Computed values

MS1 run on Ba8Pt5 (Amm2), neutral vacant barium site (4-fold site), 26 atoms/cell finished: DOS near EF (about ±0.4 eV) = 0.611 states/eV per atom